magnesia, H at an interstitial site, charge state +1 by DFT-r2SCAN -> nearest-neighbor H–O distance 0.98 Å, k$_{stretch}$(H–O) for the nearest O 42.5 eV/Å², H–Mg interatomic distance (3 closest Mg neighbours) 1.92 Å, radial force constant k$_r$ between H and each of its 3 nearest Mg neighbours 3.9 eV/Å², hydrogen–oxygen separation for the 2nd through 4th closest neighboring oxygen atoms 2.18 Å, bond-stretching force constant between hydrogen and each of its 2nd to 4th closest oxygen atoms -0.8 eV/Å²